formula	space group	functional	remark	result
BaSrPt2Ge6	Amm2, No. 38	OFR2	-	volume 21 Å³/atom
BaSr2CaPd	P4/mmm, No. 123	DFT (PBEsol)	doubtful	Drude plasma energy (mean over directions) 2.633 eV; Drude plasma energy (in the basal plane) 2.490 eV; Drude plasma energy (along c) 2.899 eV